First-principles data

formula  space group  case  functional  remark  result
ordered Mg0.75Zn0.25Ga  P-1  Ga_Zn^{×}, 32-atom supercell, elemental reference states  vdW-DF2  doubtful: it includes the strain energy of another functional's geometry  formation energy E_f 0.44 eV
ordered Ge0.3Si0.7  I-4m2  V_Si^{×} (site 2 of 4), periodic cell with 50 atoms  HSE06 hybrid DFT  -  calculated E_gap (HOMO-LUMO) 0.000 eV
TaO2 (tantalum dioxide)  P2_1/c  (001) surface, thickness t = 10.1 Å  GGA-PBEsol  -  EA 3.99 eV
(11-20)-oriented AgIn3 surface  P-6m2  thickness t = 6.5 Å  GGA-PBEsol  doubtful: the cells may differ in a second way, such as a distortion that only some of them made, so their differences needn't come from the stated change  WF 4.04 eV
ScCuSnS3  Cmc21  -  HSE06 hybrid DFT  -  calculated max. energy gap near E_F 1.974 eV; calculated E_gap (HOMO-LUMO) 1.974 eV
Fe2GePY  I4mm  As_P, substitution level 1/5  HSEsol  -  density of states within about 0.4 eV of the Fermi energy 0.328 states/eV per atom
BrCl5MnRb2  I4mm  -  PBEsol+DMFT  -  maximum long-time d-shell magnetic moment in the paramagnetic phase 3.280 Bohr magnetons; largest instantaneous d-electron local moment 3.488 Bohr magnetons
hexagonal perovskite Ba5O15Ta4  -  Re_Ta (3-fold site), substitution level 1/4  r2SCAN meta-GGA  -  total spin magnetic moment of the cell 2 Bohr magnetons
Al9NiRu2Ti4  P4mm  V_Ti^{×} (site 4 of 4), periodic cell with 32 atoms  r2SCAN meta-GGA  -  average nearest-neighbor outward relaxation at the defect site -0.098 angstrom; largest host-atom relaxation distance 0.579 angstrom
(100)-oriented Cl5NiRb2 surface  I4mm  thickness t = 14.1 Å  HSE06 hybrid DFT  -  EA 5.79 eV
Pt2Pd8Sn  P-1  -  optB88-vdW  -  density of states within about 0.4 eV of the Fermi energy 1.177 states/eV per atom
(110)-oriented ordered Cd0.5Zn0.5S surface  Pmc2_1  thickness t = 3.4 Å  GGA-PBEsol  -  γ_surf 0.33 J/m^2